{"formula": "K2MgCl2I2", "sg": "I4/mmm", "case": "Te substituting for Cl, 1 in 10", "xc": "r2SCAN+rVV10", "cell spin magnetic moment [μB]": 1, "maximum site-projected spin moment [μB]": 0.474}
{"formula": "H4 Li3 Rh1", "sg": "No. 63", "case": "neutral H monovacancy (site 2 of 2), 48-site supercell", "xc": "r2SCAN meta-GGA", "cell spin magnetic moment [μB]": 1}
{"formula": "elpasolite-type K2LiFeF6", "sg": "Fm-3m", "case": "neutral Fe vacancy, 40-atom cell", "xc": "r2SCAN+rVV10", "cell spin magnetic moment [μB]": 12, "maximum site-projected spin moment [μB]": 3.373}
{"formula": "Ba1 Cl4 Pd1", "sg": "No. 60", "case": "Ag at the Pd position, on 1 of 4 sublattice sites", "xc": "r2SCAN meta-GGA", "cell spin magnetic moment [μB]": 1, "maximum site-projected spin moment [μB]": 0.372}
{"formula": "rhombohedral BiFeO3", "case": "Au at the Bi position, on 1 of 8 sublattice sites", "xc": "DFT (PBEsol)", "cell spin magnetic moment [μB]": 0.000, "maximum site-projected spin moment [μB]": 3.507}
{"formula": "Na3 S4 Ta1", "sg": "No. 121", "case": "Ru at the Ta position, on 1 of 5 sublattice sites", "xc": "r2SCAN meta-GGA", "cell spin magnetic moment [μB]": 1, "maximum site-projected spin moment [μB]": 0.512}
{"formula": "orthorhombic ZnSiN2", "sg": "No. 33", "case": "Sb at the Zn position, on 1 of 8 sublattice sites", "xc": "r2SCAN meta-GGA", "cell spin magnetic moment [μB]": 1, "maximum site-projected spin moment [μB]": 0.188}
{"formula": "Bi1 Cu1 Hf1 S4", "sg": "No. 74", "case": "Ta at the Hf position, on 1 of 4 sublattice sites", "xc": "GAM", "remark": "doubtful", "cell spin magnetic moment [μB]": 0.123, "maximum site-projected spin moment [μB]": 0.094}
{"formula": "ZrSnPtS6", "sg": "Cm", "case": "neutral Zr vacancy, 36-atom cell", "xc": "r2SCAN meta-GGA", "cell spin magnetic moment [μB]": 0.000, "maximum site-projected spin moment [μB]": 0.524}
{"formula": "Cs1 H1", "sg": "No. 187", "case": "Ba at the Cs position, on 1 of 18 sublattice sites", "xc": "SCAN", "remark": "doubtful", "cell spin magnetic moment [μB]": 0.000, "maximum site-projected spin moment [μB]": 0.000}
{"formula": "ramsdellite TiO2", "sg": "No. 62", "case": "Ca at the Ti position, 25% Ca-doped", "xc": "DFT (PBEsol)", "cell spin magnetic moment [μB]": 2, "maximum site-projected spin moment [μB]": 0.971}
{"formula": "N4 Si1 Sn1 Zn2", "sg": "No. 31", "case": "Bi at the Si position, on 1 of 4 sublattice sites", "xc": "MS-B86bl", "cell spin magnetic moment [μB]": 0.926, "maximum site-projected spin moment [μB]": 0.151}
{"formula": "ilmenite-type ZnTiO3", "sg": "R-3", "case": "Mo substituting for Ti, 1 in 8", "xc": "vdW-DF-cx", "cell spin magnetic moment [μB]": 2, "maximum site-projected spin moment [μB]": 1.335}
{"formula": "O4 Sn1 Sr2", "sg": "No. 138", "case": "Ga at the Sn position, on 1 of 4 sublattice sites", "xc": "TM", "cell spin magnetic moment [μB]": 1, "maximum site-projected spin moment [μB]": 0.183}
{"formula": "Br2 Sr2 Te1", "sg": "No. 164", "case": "Se at the Br position, on 1 of 12 sublattice sites", "xc": "r2SCAN+D3(BJ)", "cell spin magnetic moment [μB]": 1, "maximum site-projected spin moment [μB]": 0.417}
{"formula": "rock-salt KCl", "sg": "Fm-3m", "case": "O substituting for Cl, 25% O", "xc": "DFT-LDA", "cell spin magnetic moment [μB]": 1, "maximum site-projected spin moment [μB]": 1.031}
{"formula": "Hf1 O6 Sn1 Sr2", "sg": "No. 14", "case": "Sc at the Hf position, on 1 of 4 sublattice sites", "xc": "r2SCAN+rVV10", "cell spin magnetic moment [μB]": 0.953, "maximum site-projected spin moment [μB]": 0.096}
{"formula": "In2Ga5Sb7", "sg": "I-4m2", "case": "Hg substituting for Ga (site 2 of 3), 1 in 10", "xc": "DFT (PBEsol)", "remark": "doubtful", "cell spin magnetic moment [μB]": 0.374, "maximum site-projected spin moment [μB]": 0.038}
{"formula": "Cs3 F6 Y1", "sg": "No. 2", "case": "O at the F position (site 1 of 3), on 1 of 18 sublattice sites", "xc": "r2SCAN meta-GGA", "cell spin magnetic moment [μB]": 1, "maximum site-projected spin moment [μB]": 0.737}
{"formula": "In2 Mg1 O6 Sn1", "sg": "No. 146", "case": "neutral Mg monovacancy, 40-site supercell", "xc": "PBEsol+SOC", "cell spin magnetic moment [μB]": 1.999, "maximum site-projected spin moment [μB]": 0.276, "magnitude of the largest atomic orbital magnetic moment [μB]": 0.002}
{"formula": "Fr2NaAsBr6", "sg": "Fm-3m", "case": "Ti substituting for As, 1 in 4", "xc": "rev-vdW-DF2", "cell spin magnetic moment [μB]": 0.999, "maximum site-projected spin moment [μB]": 0.890}
{"formula": "Ag2 Al1 Sb1 Te4", "sg": "No. 82", "case": "Zn at the Ag position (site 2 of 2), on 1 of 10 sublattice sites", "xc": "HSE06 hybrid DFT", "remark": "doubtful", "cell spin magnetic moment [μB]": 1}
{"formula": "Cd3 Mg1 S3 Se1", "sg": "No. 6", "case": "neutral Cd monovacancy (site 1 of 3), 32-site supercell", "xc": "DFT (PBEsol)", "remark": "doubtful", "cell spin magnetic moment [μB]": 0.402, "maximum site-projected spin moment [μB]": 0.104}
{"formula": "Cl12 Co1 Sc7", "sg": "No. 148", "case": "Ca at the Sc position (next to 5 Cl and 1 Co), on 1 of 14 sublattice sites", "xc": "vdW-DF2", "cell spin magnetic moment [μB]": 0.997, "maximum site-projected spin moment [μB]": 0.148}